Within ωB97M-V/SMD//B3LYP-D4 with no outer waters, [Ni(C$_2$H$_3$N$_3$)(H$_2$O)$_5$]²⁺(aq) (octahedral, triplet, ligand bound by 1 ring N, protonated at ring N; ligand, in any protonation state: 1,2,4-triazole) is found to have a Ni IAO atomic charge of 1.39 e, an intrinsic atomic orbital charge on the 1,2,4-triazole ligand of 0.19 e, an average IAO charge per water ligand of 0.08 e, a maximum hydrogen IAO charge of 0.435 e and a spin density condensed to the nickel atom of 1.77. Within ωB97M-V/SMD//B3LYP-D4 with no outer waters, [NiF$_3$(OH)(H$_2$O)$_2$]2− in water (distorted octahedral, triplet) (remark: a species may have a lower form) is found to have a Ni IAO atomic charge of 1.42 e, an average intrinsic atomic orbital (IAO) charge per F ligand of -0.85 e, an IAO fragment charge of the hydroxido ligand of -0.75 e, an average IAO charge per water ligand of -0.06 e, a maximum hydrogen IAO charge of 0.405 e and a spin density condensed to the nickel atom of 1.79. Within ωB97M-V/SMD//B3LYP-D4 with no outer waters, [NiF(OH)(H$_2$O)$_4$] (solvent: water) (triplet state, octahedral geometry) is found to have a Ni IAO atomic charge of 1.40 e, a Knizia IAO charge on the ligated F atom of -0.86 e, an average IAO charge per water ligand of 0.07 e, an IAO fragment charge of the hydroxido ligand of -0.83 e, a maximum hydrogen IAO charge of 0.427 e and a spin density condensed to the nickel atom of 1.79. [Ni(C$_3$H$_{10}$N$_2$)(H$_2$O)$_4$]²⁺(aq) (octahedral, triplet, ligand bound by 2 amine N; ligand, in any protonation state: 1,3-diaminopropane) was studied in ωB97M-V/SMD//B3LYP-D4 with no outer waters, where its Ni IAO atomic charge equals 1.35 e, its intrinsic atomic orbital charge on the 1,3-diaminopropane ligand equals 0.3 e, its average IAO charge per water ligand equals 0.09 e, its maximum hydrogen IAO charge equals 0.432 e and its spin density condensed to the nickel atom equals 1.74. Within ωB97M-V/SMD//B3LYP-D4 with no outer waters, [Ni(C$_2$H$_8$N$_2$)(H$_2$O)$_4$]²⁺(aq) (octahedral, triplet, ligand bound by 2 amine N; ligand, in any protonation state: ethylenediamine) is found to have a Ni IAO atomic charge of 1.35 e, an intrinsic atomic orbital charge on the ethylenediamine ligand of 0.29 e, an average IAO charge per water ligand of 0.09 e, a maximum hydrogen IAO charge of 0.432 e and a spin density condensed to the nickel atom of 1.74. Within ωB97M-V/SMD//B3LYP-D4 with no outer waters, [NiCl$_3$(OH)(H$_2$O)]2− in water (distorted trigonal bipyramidal, triplet) (remark: a species may have a lower form) is found to have a Ni IAO atomic charge of 1.27 e, an average intrinsic atomic orbital (IAO) charge per Cl ligand of -0.82 e, an OH2 ligand group charge from intrinsic atomic orbital analysis of 0.00 e, an IAO fragment charge of the hydroxido ligand of -0.82 e, a maximum hydrogen IAO charge of 0.405 e and a spin density condensed to the nickel atom of 1.75. Within ωB97M-V/SMD//B3LYP-D4 with no outer waters, the aqueous species Ni(NCS)(H$_2$O)$_5$⁺ (octahedral, triplet, ligand bound by 1 N; ligand, in any protonation state: thiocyanate) is found to have a Ni IAO atomic charge of 1.40 e, an intrinsic atomic orbital (IAO) charge of the NCS ligand of -0.85 e, an average IAO charge per water ligand of 0.09 e, a maximum hydrogen IAO charge of 0.435 e and a spin density condensed to the nickel atom of 1.78.